r2SCAN predicts that a neutral vacant N site in orthorhombic KH₂N (#18) (32 atoms per supercell) has a computed largest Eg near the Fermi energy of 2.337 eV and a computed E_LUMO − E_HOMO of 0.000 eV. rVV10 predicts that a N atom occupying an O lattice site in tetragonal MoOBr₄ (#79) (1 of 5 replaced) has a computed largest Eg near the Fermi energy of 0.508 eV and a computed E_LUMO − E_HOMO of 0.000 eV.